Task: estimate the rev-vdW-DF2 result for the surface reaction cyclo[CCH(O)CH2CH2CCHCH2CH2](ads) → cyclo[CCH(O)CH2CH2CCHCH2CH](ads) + H(ads) on Rh(211) (remark: not checked against measurements).
Answer: reaction energy (each species adsorbed separately) -0.53 eV

Task: estimate the r²SCAN+rVV10 result for the reaction Si2H6(g) → Si2H5* + H* (dissociative adsorption; Si2H5 goes to the Ge atom and H to the Si atom) at neighbouring atoms of two dimers in one row (bare Si and bare Ge) on clean silicon (001) surface with a 2×1 reconstruction (2.36 nm² surface cell) (remark: a state with two lone dangling bonds may have a lower, spin-polarized form).
Answer: length of the new Si-Ge bond in the product 2.38 Å and length of the new H-Si bond in the product 1.49 Å

Q: What does ωB97M-V//ωB97X-D3(BJ) give for the reaction Ir(C2H4)(CO)⁺(g) → Ir(C2H4)(g) + CO⁺(g) (remark: not checked against measurements)?
A: The dissociation energy at 0 K is 8.71 eV.

Q: What does LC-ωPBE-D3(BJ)/SMD//B3LYP-D4 give for the aqueous cleavage of the In-N bond of In(OH)2(H2O)-NHIn(OH)2(H2O) (a cluster model of InN) by H2O2 (keeping its O-O bond) (3 further explicit waters, etchant at 1 mol/L, a path on which the metal first binds the new group) (remark: this method missed its lab check; includes the metal's uptake of water; the metal may hold too few waters; forms with a further bridge, which can be much lower, were left out)?
A: The Gibbs energy of the reactant complex relative to the separated reactants (25 °C) is -27.2 kJ/mol, the Gibbs energy of the first transition state relative to the separated reactants (In-O forms and H transfer, 25 °C) is 2.3 kJ/mol, the Gibbs energy of the intermediate relative to the separated reactants (with the bond whole and a new group other than water on the metal, 25 °C) is -23.9 kJ/mol, the Gibbs energy of the second transition state relative to the separated reactants (In-N breaks, 25 °C) is 43.6 kJ/mol and the Gibbs energy of the product complex relative to the separated reactants (25 °C) is -17.4 kJ/mol.

Task: estimate the ωB97M-V//ωB97X-D3(BJ) result for the gas-phase dissociative electron attachment e⁻ + Co(acac)3 → Co(acac)2⁻ + acac (acac: acetylacetonato) (remark: not checked against measurements; a ground state's spin is unsure).
Answer: thermochemical threshold energy at 0 K 1.75 eV

Q: What does r²SCAN-D4/SMD//B3LYP-D4 give for the aqueous cleavage of the Si-N bond of SiF3-NHSiH3 (a cluster model of silicon nitride) by NH2OH (by its O) (1 M etchant, 3 more waters treated explicitly, associative channel) (remark: this method missed its lab check; the change with temperature is unreliable; another path, with a much lower barrier, may be taken instead; ωB97M-V's Si-N barriers are far below those from measured etch rates)?
A: The log10 of the Eyring rate per bond in s⁻¹ (80 °C, 1 mol/L of etchant) is 7.1.

Task: estimate the LDA on r²SCAN+rVV10 geometries result for a short-circuited NiSi2(111)/AlN(0001)/NiSi2(111) capacitor with a wurtzite film and Si-terminated electrodes (8 cation layers thick, fluorite-structure NiSi2 strained to match the film, single domain with abrupt interfaces) (remark: the same calculation in HSE06 missed its lab check; the electrode is strained by up to 5.8%; an electrode reconstructed).
Answer: electron barrier (interface that the polarization points away from) 1.54 eV, electron barrier (interface that the polarization points toward) 2.42 eV, hole barrier (interface that the polarization points away from) 2.81 eV and hole barrier (interface that the polarization points toward) 1.93 eV

Q: What does transition-state theory on rev-vdW-DF2 on r²SCAN+rVV10 geometries give for one NO molecule in amorphous Si4O5N2 (remark: not checked against measurements; a learned potential made the glass; the search can miss sites where the gas takes an electron or reacts; uncertain by an order of magnitude or more; a real film may be far more permeable)?
A: The log10 of the permeability in mol/(m s Pa) (dilute gas, 25 °C, median over 5 cells) is -38.7, the log10 of the permeability in mol/(m s Pa) (dilute gas, 200 °C, median over 5 cells) is -30.1, the log10 of the permeability in mol/(m s Pa) (dilute gas, 400 °C, median over 5 cells) is -25.7 and the log10 of the permeability in mol/(m s Pa) (dilute gas, 900 °C, median over 5 cells) is -21.2.

Q: What does rev-vdW-DF2 give for CCHOH* on Ir(111) (remark: this method missed its lab check)?
A: The formation energy (against CH4(g), H2O(g) and H2(g)) is 1.85 eV.

Q: What does PBE0-D3(BJ)//ωB97X-D3(BJ) give for the gas-phase oxidative addition Rh(C2H4)(acac) + HCl → RhH(C2H4)(acac)Cl (acac: acetylacetonate) (remark: the same calculation in ωB97M-V missed its lab check on transition metals' reaction enthalpies; a species has a lower, rearranged form)?
A: The reaction enthalpy at 298 K is -119.6 kJ/mol.

Task: estimate the r²SCAN-D4//ωB97X-D3(BJ) result for electron-impact dissociative attachment of SiH2Cl2 gas forming SiH2Cl and Cl⁻ (remark: not checked against measurements).
Answer: thermochemical threshold energy at 0 K 1.04 eV

Q: What does scalar-relativistic PBE0 give for an isolated pair of neutral Pd and Pb atoms (lowest electronic state found, spin-unrestricted) (remark: unlike r2SCAN's)?
A: The net number of unpaired spins (0.6 Å apart) is 2.

Q: What does r2SCAN give for interstitial Na in alpha-Al2O3 (space group R-3c)?
A: The Bader charge of the Na atom (defect charge +1) is 0.80 e.

Task: estimate the HSE06 result for the vacancy–Al complex (VZn–AlZn) in InGaZnO4 (space group P2/m, monoclinic) (row-wise ordering of Ga and Zn, pseudo-C1 defect with charge q = 0 and electron spin S = 1/2) (remark: this charge is never the stable one).
Answer: net spin on all the Al atoms 0.00 electrons, net spin on all the Ga atoms -0.02 electrons, net spin on all the In atoms 0.00 electrons, net spin on all the O atoms 1.01 electrons and net spin on all the Zn atoms 0.01 electrons

Task: estimate the r2SCAN result for an O atom (bonded to 3 Ga; 3.24 Å from the defect) at interstitial H (charge +1; as a hydroxyl; nearest metals Ga at 2.4 Å, Ga at 2.6 Å, In at 2.7 Å, Ga at 2.9 Å and Ga at 3.6 Å) in amorphous In-Ga-O with In:Ga = 1:5 (remark: not checked against measurements; a learned potential made the glass; without the cell's charged background, about 0.2 eV higher per unit of positive charge; with the core hole its sign may differ).
Answer: initial-state O 1s binding-energy shift (relative to its element's mean in the defect-free film) 0.15 eV and initial-state O 1s binding-energy shift (relative to the same atom without the defect) 0.04 eV

Q: What does r²SCAN+rVV10 give for the reaction MoF6 → MoF5* + F* at a full inhibitor layer of (dimethylamino)trimethylsilane (bound by SiMe3(NMe2) + H* → SiC3H9* + C2H7N; 2.8 per nm²), less one molecule per cell, on OH-terminated amorphous SiO2 (4.1 OH nm⁻²) (1.45 nm² supercell) (remark: not checked against measurements; one patch of a glass that a learned potential made; the slab has a lower form)?
A: The reaction energy (from the separated reactants to the adsorbed products) is -0.76 eV.

Task: estimate the rev-vdW-DF2 result for the conversion of adsorbed Al(CH3)3 and adsorbed NiCl2 into adsorbed Al(CH3)3Cl and adsorbed NiCl on Al/Ni-terminated NiAl(110) (remark: this method puts whole depositions too far uphill).
Answer: reaction energy (each species adsorbed separately) 0.38 eV

Q: What does scalar-relativistic r²SCAN give for the indium–hafnium neutral-atom pair in isolation (lowest state found, positive when the dipole vector (− to +) points toward Hf)?
A: The dipole moment (0.9 Å apart) is 5.09 D, the dipole moment (1 Å apart) is 0.82 D, the dipole moment (1.1 Å apart) is 1.42 D, the dipole moment (1.2 Å apart) is 2.01 D, the dipole moment (1.3 Å apart) is 2.39 D and the dipole moment (1.4 Å apart) is 2.48 D.

Task: estimate the r2SCAN result for a Si_3≡Si• centre near the interface of SiO2 on Si0.75Ge0.25(001) strained to Si (0.8 Å into the Si0.75Ge0.25 from interface 2, total charge 0, reaction: Si• + H2 → Si-H + H) (remark: one path at one site in one model; the released atom ends up bonded, not free; an end point may not be fully relaxed; the path dips below its end; only H's modes are counted; the same calculation in HSE06 missed its lab check).
Answer: zero-point correction to the forward barrier (with hydrogen) -0.112 eV, zero-point correction to the forward barrier (with deuterium) -0.079 eV, zero-point correction to the reverse barrier (with hydrogen) -0.122 eV, zero-point correction to the reverse barrier (with deuterium) -0.087 eV, zero-point correction to the reaction energy (with hydrogen) 0.010 eV and zero-point correction to the reaction energy (with deuterium) 0.007 eV

Task: estimate the PBEsol result for W5 on S-deficient monolayer MoS2 (freestanding, one S vacancy per 16 top S sites) (lowest-energy structure found, unreacted with the surface) (remark: the same calculation in r2SCAN+rVV10 missed its lab check; rests on an intact structure that is metastable against reacting with the surface).
Answer: energy per atom relative to the bulk metal 2.70 eV and binding energy per atom against free atoms (positive if bound) 6.44 eV

Q: What does transition-state theory on ωB97M-V//PBE0-D3(BJ) give for the gas-phase reaction HfCl3(NiPr2) → HfCl3(NHiPr) + propene (remark: not checked against measurements)?
A: The log10 of the high-pressure rate constant in s⁻¹ (200 °C) is -17.4, the log10 of the high-pressure rate constant in s⁻¹ (300 °C) is -11.9 and the log10 of the high-pressure rate constant in s⁻¹ (400 °C) is -8.0.

Q: What does RPBE//r²SCAN+rVV10 give for the reaction C6H6 → C6H5* + H* (by C-H scission) on bare Cu(111) (0.88 nm² cell) (remark: r2SCAN+rVV10 missed its lab check on barriers)?
A: The activation barrier (from the adsorbed state) is 1.78 eV and the transition-state energy (relative to the separated reactants) is 2.37 eV.

Task: estimate the PBEsol on r²SCAN+rVV10 geometries result for a proton bound to O at the 180° domain wall on (010) in polar orthorhombic (Pca21) HfO2 (with the tetragonal pattern reversed and the polar layers in register, which is locally Pbca, charge +1, defect at (0.25, 0.25, 0.25) of the non-polar parent's cell, 4-fold O site, one defect per 53 Å² of wall) (remark: not checked against measurements; the proton changes its anion as the wall passes; a lower form on the path isn't counted; uncorrected for its images' field, which can attract the wall).
Answer: binding energy to the wall (positive if they attract) 0.258 eV

Q: What does rev-vdW-DF2 give for CN overlayer on NiSi(111) with both Ni and Si exposed (surface cell area 1.16 nm²) (remark: the surface itself rearranges; at best metastable in rev-vdW-DF2)?
A: The work function (13.8 per nm²) is 8.49 eV and the mean Bader charge per adsorbate (13.8 per nm²) is -1.06 e.

Task: estimate the detailed balance with unit sticking on RPBE//rev-vdW-DF2 result for BH2Cl* on Co(0001) (remark: the same calculation in rev-vdW-DF2 missed its lab check on binding energies).
Answer: log10 of the desorption rate constant in s⁻¹ (200 °C) 5.4, log10 of the desorption rate constant in s⁻¹ (300 °C) 7.4 and log10 of the desorption rate constant in s⁻¹ (400 °C) 8.8

Q: What does transition-state theory on rev-vdW-DF2//r²SCAN+rVV10 give for the reaction SiH3(NiPr2) → SiH3* + NiPr2* (SiH3(NiPr2) = (diisopropylamino)silane) at a full inhibitor layer of aniline (bound by aniline → C6H6N* + ½ H2; 2.6 per nm²) on bare Mo(110) (1.54 nm² cell, gas at 10 Pa) (remark: not checked against measurements; from a constrained structure, not a true saddle; the inhibitors move aside, over an unknown barrier; with estimated vibrations)?
A: The log10 of the rate constant of the reaction from the adsorbed state in s⁻¹ (250 °C) is -33.1.

Task: estimate the RPBE + dilute-defect thermodynamics result for Mo vacancy in Mo3Al (space group Pm-3n) (remark: the same calculation in r2SCAN missed its lab check on diffusion in compounds).
Answer: effective (Arrhenius) formation energy at 300 °C (stoichiometric crystal) 2.96 eV, effective (Arrhenius) formation energy at 300 °C (0.2 at.% excess Al) 2.65 eV and effective (Arrhenius) formation energy at 300 °C (0.2 at.% excess Mo) 3.27 eV

Q: What does r²SCAN-D4//ωB97X-D3(BJ) give for the gas-phase dissociative electron attachment e⁻ + In(OMe) → In + OCH3⁻ (remark: not checked against measurements)?
A: The thermochemical threshold energy at 0 K is 1.89 eV.

Task: estimate the transition-state theory on r²SCAN+rVV10 result for the reaction GeH3* → GeH2* + H* (decomposition of an adsorbed fragment; the group's H moves to a surface Si atom that is three or more bonds from its site, and its Ge atom bonds to a surface P atom that is two bonds from its site) at the two atoms of one dimer (Si-GeH3 and Si-H) on otherwise clean Si(001)-2×1 with one P atom occupying the closest equivalent top site that is not bonded to the site (2.36 nm² surface cell) (remark: this method missed its lab check on barriers; a bare dimer is flat rather than buckled in some state; a spin crossing wasn't calculated; a structure isn't fully relaxed).
Answer: log10 of the rate constant of crossing the barrier in s⁻¹ (400 °C) 8.5, log10 of the rate constant of crossing the barrier in s⁻¹ (600 °C) 9.4, log10 of the rate constant of crossing the barrier in s⁻¹ (800 °C) 10.0 and log10 of the rate constant of crossing the barrier in s⁻¹ (1000 °C) 10.4

Task: estimate the ωB97X-D3(BJ) result for gaseous WCl(NH2)⁺ (quartet, cation of: amidochlorotungsten).
Answer: W-Cl distance 2.188 Å, W-N distance 1.869 Å and Cl-W-N angle 131 degrees

Task: estimate the r²SCAN+rVV10 with PBEsol's Born charges and ε∞ result for rutile-phase TiO2 containing 2 Al in place of Ti and 1 vacant O site per 16 formula units (lowest arrangement found, (110) film at -2% biaxial strain, space group Fmm2, the ideal rutile cell's axes a ≤ b, single domain at 0 K and fixed strain) (remark: this method missed its lab check; the rutile cell can't hold a distortion that may lower it; for one orientation of the dopants; the cell is polar, so this may be a frozen ferroelectric's response; undoped rutile TiO2 comes out much too soft).
Answer: lowest principal static permittivity 34.0, middle principal static permittivity 45.2 and highest principal static permittivity 107

Q: What does rev-vdW-DF2//r²SCAN+rVV10 give for initially bare RuAl(110), after adsorbing 8.0 I per nm² (1.00 nm² cell) (remark: r2SCAN+rVV10 missed its lab check on level shifts; r2SCAN+rVV10's magnetism here may be an artefact)?
A: The work function is 4.24 eV and the change in work function from the unmodified surface is -0.69 eV.